We ran r2SCAN+rVV10 on SnNbTe2 (P-6m2) and found that its ħω_p is 3.31 eV, its root mean square (RMS) electron velocity on the Fermi surface is 4.27 ×10⁵ m/s, its electrical resistivity times electron MFP is 24.2 ×10⁻¹⁶ Ω m², its ħω_p,min is 1.50 eV, its plasma frequency along the direction where it is highest is 3.92 eV and its resistivity–mean free path product along the best axis is 18.0 ×10⁻¹⁶ Ω m².
When TaNb4Pt (P21/m) is calculated with r2SCAN, the ħω_p is 4.53 eV, the root mean square (RMS) electron velocity on the Fermi surface is 4.15 ×10⁵ m/s, the electrical resistivity times electron MFP is 10.8 ×10⁻¹⁶ Ω m², the ħω_p,min is 4.23 eV, the plasma frequency along the direction where it is highest is 4.86 eV and the resistivity–mean free path product along the best axis is 9.35 ×10⁻¹⁶ Ω m².
When BiMoO4 (Cmcm, #63) is calculated with r2SCAN+U, the ħω_p is 2.57 eV, the root mean square (RMS) electron velocity on the Fermi surface is 6.34 ×10⁵ m/s, the electrical resistivity times electron MFP is 48.1 ×10⁻¹⁶ Ω m², the ħω_p,min is 0.39 eV, the plasma frequency along the direction where it is highest is 3.45 eV and the resistivity–mean free path product along the best axis is 28.0 ×10⁻¹⁶ Ω m².
We ran r2SCAN on Y2TaMnSi2 (P-4m2, #115) and found that its ħω_p is 2.25 eV, its root mean square (RMS) electron velocity on the Fermi surface is 2.96 ×10⁵ m/s, its electrical resistivity times electron MFP is 30.7 ×10⁻¹⁶ Ω m², its ħω_p,min is 2.13 eV, its plasma frequency along the direction where it is highest is 2.31 eV and its resistivity–mean free path product along the best axis is 29.4 ×10⁻¹⁶ Ω m².
We ran r2SCAN+U+rVV10 on AgNiF2 (R-3m, #166) and found that its ħω_p is 4.15 eV, its root mean square (RMS) electron velocity on the Fermi surface is 11.9 ×10⁵ m/s, its electrical resistivity times electron MFP is 33.8 ×10⁻¹⁶ Ω m², its ħω_p,min is 0.17 eV, its plasma frequency along the direction where it is highest is 5.08 eV and its resistivity–mean free path product along the best axis is 22.5 ×10⁻¹⁶ Ω m².
We ran r2SCAN on Hf2NbMn8Al (P3m1, #156) and found that its ħω_p is 1.18 eV, its root mean square (RMS) electron velocity on the Fermi surface is 1.04 ×10⁵ m/s, its electrical resistivity times electron MFP is 42.2 ×10⁻¹⁶ Ω m², its ħω_p,min is 0.90 eV, its plasma frequency along the direction where it is highest is 1.59 eV and its resistivity–mean free path product along the best axis is 27.4 ×10⁻¹⁶ Ω m².
When Cr5S8 (C2/m, #12) is calculated with r2SCAN, the ħω_p is 1.23 eV, the root mean square (RMS) electron velocity on the Fermi surface is 2.33 ×10⁵ m/s, the electrical resistivity times electron MFP is 79.6 ×10⁻¹⁶ Ω m², the ħω_p,min is 0.78 eV, the plasma frequency along the direction where it is highest is 1.47 eV and the resistivity–mean free path product along the best axis is 58.7 ×10⁻¹⁶ Ω m².
We ran r2SCAN on Sr4ScTi3O12 (Im-3m, #229) and found that its ħω_p is 1.63 eV, its root mean square (RMS) electron velocity on the Fermi surface is 2.16 ×10⁵ m/s, its electrical resistivity times electron MFP is 41.9 ×10⁻¹⁶ Ω m² and its current spin polarization is -94 %.
When Sc3Cu2Ga2 (Immm, #71) is calculated with r2SCAN, the ħω_p is 3.90 eV, the root mean square (RMS) electron velocity on the Fermi surface is 4.31 ×10⁵ m/s, the electrical resistivity times electron MFP is 15.4 ×10⁻¹⁶ Ω m², the ħω_p,min is 2.19 eV, the plasma frequency along the direction where it is highest is 5.66 eV and the resistivity–mean free path product along the best axis is 8.09 ×10⁻¹⁶ Ω m².
When LaY2Cu2Al7 (R-3m, #166) is calculated with r2SCAN, the ħω_p is 3.77 eV, the root mean square (RMS) electron velocity on the Fermi surface is 4.82 ×10⁵ m/s, the electrical resistivity times electron MFP is 18.5 ×10⁻¹⁶ Ω m², the ħω_p,min is 3.37 eV, the plasma frequency along the direction where it is highest is 3.95 eV and the resistivity–mean free path product along the best axis is 16.7 ×10⁻¹⁶ Ω m².
We ran r2SCAN on CaFe3Si2 (P6_3/mmc, #194) and found that its ħω_p is 4.46 eV, its root mean square (RMS) electron velocity on the Fermi surface is 5.13 ×10⁵ m/s, its electrical resistivity times electron MFP is 14.2 ×10⁻¹⁶ Ω m², its ħω_p,min is 1.57 eV, its plasma frequency along the direction where it is highest is 5.35 eV and its resistivity–mean free path product along the best axis is 9.99 ×10⁻¹⁶ Ω m².
When Ba4PdGa (C2/c, #15) is calculated with r2SCAN, the ħω_p is 1.37 eV, the root mean square (RMS) electron velocity on the Fermi surface is 2.36 ×10⁵ m/s, the electrical resistivity times electron MFP is 67.3 ×10⁻¹⁶ Ω m², the ħω_p,min is 1.24 eV, the plasma frequency along the direction where it is highest is 1.57 eV and the resistivity–mean free path product along the best axis is 50.8 ×10⁻¹⁶ Ω m².
We ran r2SCAN on MgPdPtZn (F-43m) and found that its ħω_p is 6.92 eV, its root mean square (RMS) electron velocity on the Fermi surface is 8.86 ×10⁵ m/s and its electrical resistivity times electron MFP is 9.81 ×10⁻¹⁶ Ω m².
When Li3Pd4Ge (I4/mmm, #139) is calculated with r2SCAN, the ħω_p is 5.34 eV, the root mean square (RMS) electron velocity on the Fermi surface is 7.12 ×10⁵ m/s, the electrical resistivity times electron MFP is 14.3 ×10⁻¹⁶ Ω m², the ħω_p,min is 5.26 eV, the plasma frequency along the direction where it is highest is 5.50 eV and the resistivity–mean free path product along the best axis is 13.4 ×10⁻¹⁶ Ω m².
We ran r2SCAN on Ba2MgGa3 (Cm, #8) and found that its ħω_p is 2.83 eV, its root mean square (RMS) electron velocity on the Fermi surface is 3.96 ×10⁵ m/s, its electrical resistivity times electron MFP is 25.5 ×10⁻¹⁶ Ω m², its ħω_p,min is 2.69 eV, its plasma frequency along the direction where it is highest is 3.00 eV and its resistivity–mean free path product along the best axis is 22.7 ×10⁻¹⁶ Ω m².
When Ti6CoPd5 (C2/m) is calculated with r2SCAN, the ħω_p is 2.21 eV, the root mean square (RMS) electron velocity on the Fermi surface is 1.76 ×10⁵ m/s, the electrical resistivity times electron MFP is 19.7 ×10⁻¹⁶ Ω m², the ħω_p,min is 1.57 eV, the plasma frequency along the direction where it is highest is 2.72 eV and the resistivity–mean free path product along the best axis is 13.7 ×10⁻¹⁶ Ω m².
When Pt2MnSi (Cmcm) is calculated with r2SCAN, the ħω_p is 4.73 eV, the root mean square (RMS) electron velocity on the Fermi surface is 7.54 ×10⁵ m/s, the electrical resistivity times electron MFP is 17.4 ×10⁻¹⁶ Ω m², the ħω_p,min is 3.82 eV, the plasma frequency along the direction where it is highest is 5.70 eV and the resistivity–mean free path product along the best axis is 11.8 ×10⁻¹⁶ Ω m².
We ran r2SCAN on Sc4Ru2Sn5 (P2/m, #10) and found that its ħω_p is 4.11 eV, its root mean square (RMS) electron velocity on the Fermi surface is 5.20 ×10⁵ m/s, its electrical resistivity times electron MFP is 16.5 ×10⁻¹⁶ Ω m², its ħω_p,min is 2.61 eV, its plasma frequency along the direction where it is highest is 5.55 eV and its resistivity–mean free path product along the best axis is 10.2 ×10⁻¹⁶ Ω m².
We ran r2SCAN on PtSbSe (P3m1, #156) and found that its ħω_p is 5.56 eV, its root mean square (RMS) electron velocity on the Fermi surface is 7.98 ×10⁵ m/s, its electrical resistivity times electron MFP is 14.1 ×10⁻¹⁶ Ω m², its ħω_p,min is 4.89 eV, its plasma frequency along the direction where it is highest is 5.86 eV and its resistivity–mean free path product along the best axis is 12.8 ×10⁻¹⁶ Ω m².
When MgNi4Sn6 (I-42m) is calculated with r2SCAN, the ħω_p is 3.90 eV, the root mean square (RMS) electron velocity on the Fermi surface is 5.17 ×10⁵ m/s, the electrical resistivity times electron MFP is 18.4 ×10⁻¹⁶ Ω m², the ħω_p,min is 3.31 eV, the plasma frequency along the direction where it is highest is 4.16 eV and the resistivity–mean free path product along the best axis is 16.5 ×10⁻¹⁶ Ω m².
We ran r2SCAN on Y3Au4In7 (C2/m, #12) and found that its ħω_p is 3.69 eV, its root mean square (RMS) electron velocity on the Fermi surface is 6.16 ×10⁵ m/s, its electrical resistivity times electron MFP is 23.4 ×10⁻¹⁶ Ω m², its ħω_p,min is 2.70 eV, its plasma frequency along the direction where it is highest is 4.67 eV and its resistivity–mean free path product along the best axis is 15.0 ×10⁻¹⁶ Ω m².
We ran r2SCAN on Sc2Ni3Ru (P6_3/mmc, #194) and found that its ħω_p is 3.19 eV, its root mean square (RMS) electron velocity on the Fermi surface is 2.26 ×10⁵ m/s, its electrical resistivity times electron MFP is 12.4 ×10⁻¹⁶ Ω m², its ħω_p,min is 2.83 eV, its plasma frequency along the direction where it is highest is 3.35 eV and its resistivity–mean free path product along the best axis is 11.2 ×10⁻¹⁶ Ω m².
When MgNi5As3 (Cmcm) is calculated with r2SCAN, the ħω_p is 2.46 eV, the root mean square (RMS) electron velocity on the Fermi surface is 2.76 ×10⁵ m/s, the electrical resistivity times electron MFP is 24.6 ×10⁻¹⁶ Ω m², the ħω_p,min is 2.23 eV, the plasma frequency along the direction where it is highest is 2.78 eV and the resistivity–mean free path product along the best axis is 19.9 ×10⁻¹⁶ Ω m².
When Co2AuSn4 (R-3m, #166) is calculated with r2SCAN, the ħω_p is 4.95 eV, the root mean square (RMS) electron velocity on the Fermi surface is 6.22 ×10⁵ m/s, the electrical resistivity times electron MFP is 12.6 ×10⁻¹⁶ Ω m², the ħω_p,min is 3.14 eV, the plasma frequency along the direction where it is highest is 5.65 eV and the resistivity–mean free path product along the best axis is 9.72 ×10⁻¹⁶ Ω m².
We ran r2SCAN on CrRh5Pt6 (Immm) and found that its ħω_p is 5.73 eV, its root mean square (RMS) electron velocity on the Fermi surface is 3.84 ×10⁵ m/s, its electrical resistivity times electron MFP is 6.52 ×10⁻¹⁶ Ω m², its ħω_p,min is 5.57 eV, its plasma frequency along the direction where it is highest is 5.84 eV and its resistivity–mean free path product along the best axis is 6.29 ×10⁻¹⁶ Ω m².
We ran r2SCAN on SrAgP (P-6m2, #187) and found that its ħω_p is 1.09 eV, its root mean square (RMS) electron velocity on the Fermi surface is 3.24 ×10⁵ m/s, its electrical resistivity times electron MFP is 151 ×10⁻¹⁶ Ω m², its ħω_p,min is 0.84 eV, its plasma frequency along the direction where it is highest is 1.20 eV and its resistivity–mean free path product along the best axis is 141 ×10⁻¹⁶ Ω m².
We ran r2SCAN on CaMg2Pt2 (I4/mmm, #139) and found that its ħω_p is 5.43 eV, its root mean square (RMS) electron velocity on the Fermi surface is 8.40 ×10⁵ m/s, its electrical resistivity times electron MFP is 14.6 ×10⁻¹⁶ Ω m², its ħω_p,min is 4.44 eV, its plasma frequency along the direction where it is highest is 6.99 eV and its resistivity–mean free path product along the best axis is 9.06 ×10⁻¹⁶ Ω m².
We ran r2SCAN on In5Ga (Cmmm, #65) and found that its ħω_p is 9.74 eV, its root mean square (RMS) electron velocity on the Fermi surface is 14.8 ×10⁵ m/s, its electrical resistivity times electron MFP is 7.93 ×10⁻¹⁶ Ω m², its ħω_p,min is 9.17 eV, its plasma frequency along the direction where it is highest is 10.03 eV and its resistivity–mean free path product along the best axis is 7.51 ×10⁻¹⁶ Ω m².
We ran r2SCAN on Y2NiAs2 (P63/mmc) and found that its ħω_p is 2.09 eV, its root mean square (RMS) electron velocity on the Fermi surface is 3.79 ×10⁵ m/s, its electrical resistivity times electron MFP is 46.0 ×10⁻¹⁶ Ω m², its ħω_p,min is 1.58 eV, its plasma frequency along the direction where it is highest is 2.30 eV and its resistivity–mean free path product along the best axis is 38.8 ×10⁻¹⁶ Ω m².
When AcAsO (Cmcm, #63) is calculated with r2SCAN, the ħω_p is 3.52 eV, the root mean square (RMS) electron velocity on the Fermi surface is 7.76 ×10⁵ m/s, the electrical resistivity times electron MFP is 34.6 ×10⁻¹⁶ Ω m², the ħω_p,min is 0.35 eV, the plasma frequency along the direction where it is highest is 5.58 eV and the resistivity–mean free path product along the best axis is 15.9 ×10⁻¹⁶ Ω m².
We ran r2SCAN on ZrV6P4 (P-6m2, #187) and found that its ħω_p is 2.02 eV, its root mean square (RMS) electron velocity on the Fermi surface is 2.13 ×10⁵ m/s, its electrical resistivity times electron MFP is 28.8 ×10⁻¹⁶ Ω m², its ħω_p,min is 1.76 eV, its plasma frequency along the direction where it is highest is 2.46 eV and its resistivity–mean free path product along the best axis is 21.4 ×10⁻¹⁶ Ω m².
We ran r2SCAN on La2Pd3CuSn4 (P-4m2, #115) and found that its ħω_p is 4.78 eV, its root mean square (RMS) electron velocity on the Fermi surface is 6.74 ×10⁵ m/s, its electrical resistivity times electron MFP is 14.9 ×10⁻¹⁶ Ω m², its ħω_p,min is 3.93 eV, its plasma frequency along the direction where it is highest is 5.15 eV and its resistivity–mean free path product along the best axis is 12.8 ×10⁻¹⁶ Ω m².